- PdNiGeSi (Pm): PBEsol density of states within about 0.2 eV of the Fermi level 0.297 states/eV per atom
- CuZnF3 (Cmcm), P = 16 GPa: PBE (remark: doubtful) density of states within about 0.2 eV of the Fermi level 0.168 states/eV per atom
- ordered Si0.5Ge0.25Sn0.25 (P3m1), +0.8% equibiaxial strain in (11-20): PBE+rVV10L density of states within about 0.2 eV of the Fermi level 0.204 states/eV per atom
- TaNbN (P4/nmm): PBEsol density of states within about 0.2 eV of the Fermi level 0.541 states/eV per atom, shear modulus (Hill average) 122.7 GPa, Young's modulus (Hill average) 320.6 GPa, elastic constant C11 465.6 GPa, elastic constant C12 183.7 GPa, elastic constant C13 188.1 GPa
- Pd (palladium), ε_[111] = +1%, uniaxial: PBEsol density of states within about 0.2 eV of the Fermi level 2.142 states/eV per atom, mean Fermi velocity 2.947 10⁵ m/s, energy relative to the unstrained cell 0.788 meV/atom, uniaxial stress, positive in tension 1.996 GPa
- PdNiGe2 (Pmn21), -1.6% equibiaxial strain in (010): LAK density of states within about 0.2 eV of the Fermi level 0.279 states/eV per atom, energy relative to the unstrained cell 3.637 meV/atom, mean in-plane stress, positive in tension -2.224 GPa
- Ni4AgCuIn2 (Pm): AM05 density of states within about 0.2 eV of the Fermi level 0.521 states/eV per atom
- ZrNbO4 (P-4m2): LDA density of states within about 0.2 eV of the Fermi level 0.635 states/eV per atom
- C15 CaIr2 (Fd-3m): WC density of states within about 0.2 eV of the Fermi level 0.955 states/eV per atom
- CsBi2 (Fd-3m): r2SCAN+D3(BJ) (remark: doubtful) density of states within about 0.2 eV of the Fermi level 0.688 states/eV per atom
- lonsdaleite-type elemental tin: vdW-DF-cx (remark: doubtful) density of states within about 0.2 eV of the Fermi level 0.040 states/eV per atom
- Cu2TeBr2 (Pmmm): PBEsol+D3 density of states within about 0.2 eV of the Fermi level 0.749 states/eV per atom
- B2 MgSc (Pm-3m), ε_[110] = +1.6%, uniaxial: r2SCAN density of states within about 0.2 eV of the Fermi level 1.075 states/eV per atom, mean Fermi velocity 3.633 10⁵ m/s, energy relative to the unstrained cell 1.351 meV/atom, uniaxial stress, positive in tension 1.289 GPa
- Nb3Mo3PtAl (R3), ε_[0001] = +2%, uniaxial: RPBE+SOC density of states within about 0.2 eV of the Fermi level 1.226 states/eV per atom
- Hf2TiC3 (P-3m1): PBE density of states within about 0.2 eV of the Fermi level 0.146 states/eV per atom
- IrSTe (Cm): PBEsol density of states within about 0.2 eV of the Fermi level 0.252 states/eV per atom